crystal & space group & system & theory & adsorption energy of H by BEEF-vdW [eV] & adsorption energy of OH by BEEF-vdW [eV] & adsorption energy of H less that of OH by BEEF-vdW [eV] \\
\hline
AgHf$_2$Re & #225 & (110) surface plane, slab: large & BEEF-vdW, on RPBE's structures & -0.82 & -2.18 & 1.36 \\